First-principles data

| formula | system | theory | minimum Ni–Ru separation [Å] | Bader charge of the Ni solute [e] | expansion normal to the boundary relative to the clean boundary [Å] |
|---|---|---|---|---|---|
| Ni at the (21-31) twin boundary in hcp Ru | substituting for Ru, 3.21 solute atoms per nm² | r2SCAN meta-GGA | 2.36 | -0.02 | -0.13 |